{"compound": "triclinic Sr2MnN3", "space_group": "P-1", "system": "at 300 K", "method": "r²SCAN", "size of cubic forces relative to harmonic forces in per cent for classical thermal motion": 15, "percentage contribution of four-phonon processes to the scattering of heat-carrying phonons": 6, "percent of lattice heat conduction due to interband phonon tunneling": 6}
{"compound": "YAB (YAl3(BO3)4)", "space_group": "R32", "system": "at 300 K", "method": "r²SCAN", "size of cubic forces relative to harmonic forces in per cent for classical thermal motion": 11, "percentage contribution of four-phonon processes to the scattering of heat-carrying phonons": 6, "percent of lattice heat conduction due to interband phonon tunneling": 6}
{"compound": "tetragonal MoO(PO4)", "space_group": "P4/n", "system": "at 600 K", "method": "r2SCAN+U+rVV10", "size of cubic forces relative to harmonic forces in per cent for classical thermal motion": 18, "percentage contribution of four-phonon processes to the scattering of heat-carrying phonons": 13, "percent of lattice heat conduction due to interband phonon tunneling": 7}
{"compound": "monoclinic InGeF7", "space_group": "P21", "system": "at 300 K", "method": "r²SCAN", "size of cubic forces relative to harmonic forces in per cent for classical thermal motion": 16, "percentage contribution of four-phonon processes to the scattering of heat-carrying phonons": 12, "percent of lattice heat conduction due to interband phonon tunneling": 23}
{"compound": "monoclinic Ba2HOAt", "space_group": "C2/m", "system": "at 300 K", "method": "r2SCAN+rVV10", "size of cubic forces relative to harmonic forces in per cent for classical thermal motion": 20, "percentage contribution of four-phonon processes to the scattering of heat-carrying phonons": 12, "percent of lattice heat conduction due to interband phonon tunneling": 6}
{"compound": "monoclinic HoMoO4Cl", "space_group": "C2/m", "system": "at 300 K", "method": "r²SCAN", "size of cubic forces relative to harmonic forces in per cent for classical thermal motion": 14, "percentage contribution of four-phonon processes to the scattering of heat-carrying phonons": 20, "percent of lattice heat conduction due to interband phonon tunneling": 18}
{"compound": "orthorhombic Ca3MgO4", "space_group": "Cmmm", "system": "at 300 K", "method": "r²SCAN", "size of cubic forces relative to harmonic forces in per cent for classical thermal motion": 13, "percentage contribution of four-phonon processes to the scattering of heat-carrying phonons": 24, "percent of lattice heat conduction due to interband phonon tunneling": 8}
{"compound": "rhombohedral Y3RuO6", "space_group": "R-3", "system": "at 300 K", "method": "r²SCAN", "size of cubic forces relative to harmonic forces in per cent for classical thermal motion": 13, "percentage contribution of four-phonon processes to the scattering of heat-carrying phonons": 3, "percent of lattice heat conduction due to interband phonon tunneling": 6}